{"formula": "ordered In1.5Ga0.5O3", "sg": "No. 206", "case": "temperature: 300, grain: 20, mass of: Ga, mass: 50.9", "xc": "Boltzmann equation in PET-MAD, on a structure that the potential relaxed and DFT didn't, with Ga's mass set to 50.9", "MLIP-BTE ⟨κl⟩ at 300 K with one element assigned a different mass [W/m-K]": 7.70, "κL along the highest-κL direction with one element's mass modified (BTE, MLIP, 300 K) [W/m-K]": 7.70, "phonon thermal conductivity κph in the lowest-κ direction at 300 K, from the Boltzmann equation with an ML potential and a modified mass for one element [W/m-K]": 7.70, "κL,max/κL,min at 300 K with the mass of one element altered (MLIP, BTE)": 1.00, "mean lattice thermal conductivity κl at 300 K from Boltzmann transport using an ML potential, with all elements monoisotopic and one assigned a different mass [W/m-K]": 7.70, "mean frequency-normalised phonon broadening at 300 K from Boltzmann transport using an ML force field with one element's atomic mass artificially changed [%]": 2.25}
{"formula": "Mg2GeO4", "sg": "No. 227", "case": "temperature: 300, mass of: Mg, mass: 58.7", "xc": "Boltzmann equation in PET-OMat, on a structure that the potential relaxed and DFT didn't, with Mg's mass set to 58.7", "MLIP-BTE ⟨κl⟩ at 300 K with one element assigned a different mass [W/m-K]": 24.31, "κL along the highest-κL direction with one element's mass modified (BTE, MLIP, 300 K) [W/m-K]": 24.31, "phonon thermal conductivity κph in the lowest-κ direction at 300 K, from the Boltzmann equation with an ML potential and a modified mass for one element [W/m-K]": 24.31, "κL,max/κL,min at 300 K with the mass of one element altered (MLIP, BTE)": 1.00, "mean lattice thermal conductivity κl at 300 K from Boltzmann transport using an ML potential, with all elements monoisotopic and one assigned a different mass [W/m-K]": 25.36, "mean frequency-normalised phonon broadening at 300 K from Boltzmann transport using an ML force field with one element's atomic mass artificially changed [%]": 1.30}